First-principles data

When Mg2Ti3O8 in P31c is calculated with r²SCANh, the theoretical least direct gap is 4.38 eV, the density is 3.76 g/cm³ and the energy above competing phases is 49 meV/atom.